Simulation summary

Task: estimate the a calculation of effective masses (r2SCAN on HSE06's structure, without spin-orbit coupling) result for TlGaS$_{2}$ (I4/mcm, #140).
Answer: r²SCAN mean hole effective mass m$_{h}$* 0.83 m0, electron DOS mass 0.39 m0, lightest principal electron mass 0.17 m0, electron effective mass in the heaviest direction 0.61 m0, interband spacing to the next-higher band at the electron band edge 2.79 eV and valence-band DOS effective mass 1.89 m0

Q: What does r²SCAN give for LiMgIrAl (R-3m)?
A: The mean atomic volume is 14.5 A^3/atom.

Q: What does phonons alone in r2SCAN, at 300 K give for RbKCu$_{4}$Si$_{2}$ (P$\bar{6}$m2, #187)?
A: The r2SCAN electron mean free path at 300 K is 7.7 nm.

Task: estimate the r²SCAN result for Na$_{2}$HfF$_{6}$ (P2$_{1}$/c, #14) (remark: without LO-TO splitting).
Answer: top zone-centre optical mode 563 cm-1

Q: What does r2SCAN+rVV10 give for Cs$_{2}$PbHgBr$_{6}$ (Fm$\bar{3}$m, #225)?
A: The mass per unit volume is 5.15 g/cm³, the E$_{compound}$ − E$_{competing}$ phases is 23 meV/atom and the cohesive energy is 2.75 eV atom⁻¹.

Task: estimate the PBEsol result for In$_{4}$Sn (I4/m, #87).
Answer: formation energy per atom 0.01 eV atom⁻¹

Q: What does r²SCAN give for NaIn(OH)$_{4}$ (P1, #1)?
A: The static dielectric constant ε$_{0}$ is 8.0.

Q: What does HSE06 give for In$_{2}$ZrBr$_{3}$Cl$_{3}$ (R3, #146)?
A: The calculated energy gap is 3.14 eV.